CsAuGeS4 (space group P42/mnm); DFT-r2SCAN; net spin moment: 0.00 Bohr magnetons per atom
Ge1 O6 Ru1 Ti1 (space group P2$_1$/c); DFT-r2SCAN; formation energy per atom: -2.10 eV atom⁻¹
Pb1 Se1 Sr4 Te4 (space group R3m), light: 520, lifetime: 1, gap: HSE06, bands: semilocal; AMSET (on r2SCAN's bands); electron mobility in the cell: 21.3 cm²/Vs; hole mobility μ$_p$ in the solar cell: 7.0 cm²/Vs
O3 Os1 Tl1 (space group P-31c); DFT-r2SCAN; density: 8.51 g/cc; energy above the lowest-energy combination of other phases: 23 meV atom⁻¹; energy of cohesion: 4.79 eV atom⁻¹
Pt5 Si2 (space group I4/m); DFT-r2SCAN; atomic volume: 15.8 Å³ per atom
Ba1 Ir1 Te3 (space group P2$_1$/c); DFT-r2SCAN; density: 6.98 g/cc; energy above the lowest-energy combination of other phases: 74 meV atom⁻¹; energy of cohesion: 4.18 eV atom⁻¹
Ge1 Hf3 Pd4 (space group Im-3m); r2SCAN-L; saturation magnetisation μ_0M_s: 0.00 T; abs(P(E$_F$)): 0.00 %
B1 H4 In1 (space group Cmcm); DFT-HSE06; calculated E$_g$: 3.15 eV